Computed values

Cs1 I3 Ni1(101̄1) slab (space group P6₃/mmc, No. 194), terminated by half a layer of I, with CsI beneath, from the bulk band edges | r2SCAN+U+rVV10 | VBM depth below vacuum 6.02 eV
ordered InAs₀.₂₅P₀.₇₅(100) slab (space group Amm2, No. 38), In₂AsP-terminated, with In₂P₂ beneath, from the bulk band edges | r2SCAN+rVV10 | VBM depth below vacuum 5.28 eV
Au2 P2 Se6 Tl2(100) slab (space group C2/m, No. 12), Se-terminated, with Tl beneath, from the bulk band edges | HSE | VBM depth below vacuum 5.47 eV
Ba6Hf5S16 (space group I4/mmm), (100) surface, ending in Ba6Hf5S16 over Ba6Hf5S16, from the bulk band edges | r2SCAN+rVV10 | VBM depth below vacuum 4.99 eV